Simulation summary

PBE gives the (112̄0) facet of GaInNSb [R3m] (7.7 Å film) a VBM depth below vacuum of 4.43 eV.
r2SCAN predicts that a neutral Pd vacancy in half-Heusler HfPdSn [F-43m] (24-atom cell) has an average outward displacement of the defect's nearest neighbors of -0.093 Å and a maximum host-atom displacement of 0.106 Å.
LDA gives a sheet of 1T-TiSe₂ (3 layers) a work function φ of 5.59 eV.
LDA predicts that Al₃Th [P6₃/mmc] has an average DOS within approximately ±0.4 eV of the Fermi level of 0.495 states/eV per atom.
PBE gives the (010) surface of HfZrO4 [P21/m] (3.6 Å film) a VBM depth below vacuum of 6.19 eV.
r2SCAN gives a sheet of InScSe₃ [P3m1] (1 layer) (remark: doubtful) a VBM depth below vacuum of 4.98 eV.
PBEsol gives ordered Al₀.₅Ga₀.₅As [P3m1] a unit-cell parameter a of 3.996 Å, a lattice parameter c of 6.579 Å, a D_calc of 4.500 g cm⁻³, a nearest-neighbor distance averaged over all atoms of 2.451 Å and an average distance from Al to its 4 nearest neighbors of 2.453 Å.
PET-OMat-S (machine-learned potential) gives the point defect V_Bi⁰ in BiTlSeTe [R3m] (28-atom cell, from the pure elements) an E_f of 2.67 eV.
rSCAN predicts that a sheet of MoSe₂ has an electron affinity χ of 3.81 eV.
HSEsol gives the (1 1 0) facet of ordered Rb₀.₅K₀.₅Cl [P4/mmm] (9.4 Å film) a calculated direct band gap of 6.107 eV.
LDA gives the (1 0 0) facet of ordered In₀.₅Al₀.₅N [Pna2₁] (8.6 Å film) a VBM depth below vacuum of 5.57 eV.
PBEsol predicts that the point defect V_Ca⁰ (4-fold site) in AuCa₂N [P2₁/m] (32-atom cell, from the pure elements) (remark: doubtful) has an E_f of 4.52 eV.
TPSS predicts that the (1 0 0) facet of VScGe₂ [Pmn2₁] (5.6 Å film) (remark: doubtful: it includes the strain energy of another functional's geometry) has a surface energy σ of 1.27 J/m2.
r2SCAN gives the (010) surface of Al3Ga3As4Sb2 [Cm] (6.3 Å film) a nearest-neighbor distance averaged over all atoms of 2.484 Å, a separation of the film's two opposite outermost atomic planes of 4.562 Å and a minimum interatomic distance of 2.444 Å.
optB88-vdW predicts that ordered PtS₀.₂₅Se₁.₅Te₀.₂₅ [P3m1] has an average DOS within approximately ±0.4 eV of the Fermi level of 0.267 states/eV per atom.
PBEsol gives ordered Mg₀.₅Zn₀.₅Se [P6₃mc] a mean atomic volume of 24.2 Å³/atom.
EAM (force field) predicts that AlCuCo [P3m1] (remark: doubtful: it relaxed to a cell whose proportions differ from the given one's by over 8%) has a bulk modulus B0 of 83 GPa.
PBE gives MgLi₂C₂O₆ [R3̄] a D_calc of 2.471 g cm⁻³, a nearest-neighbor distance averaged over all atoms of 1.492 Å, a unit-cell parameter a of 4.761 Å and a lattice parameter c of 16.25 Å.
LDA predicts that the (0 1 0) facet of Ta₂O₅ [Cmmm] (13.0 Å film) (remark: doubtful: it includes the strain energy of another functional's geometry) has a surface energy σ of 0.94 J/m2.
PBE gives a (11-20) film of MoN (about 7 Å thick, with Ti for the outermost Mo) a nearest-neighbor distance averaged over all atoms of 2.095 Å, a distance between the outermost atomic planes of 5.468 Å and a distance from a substituted site to the nearest host atom in the film of 2.015 Å.
PBEsol gives the point defect V_O⁰ (next to 2 Re) in MoRe₃O₁₂ [Im3̄m] (32-atom cell, from the pure elements) (remark: doubtful: it includes the strain energy of another functional's geometry) an E_f of 4.37 eV.
PBEsol predicts that TiPdZn2 [P4/mmm] has a unit-cell parameter a of 2.998 Å.
r2SCAN gives the point defect Al_Si in sinoite (Si₂N₂O) (1 in 12) (remark: doubtful: it includes the strain energy of another functional's geometry) a substitutional energy of 1.80 eV.
PBEsol predicts that MoTa₂CN₂ [Pm] has a mean atomic volume of 10.5 Å³/atom.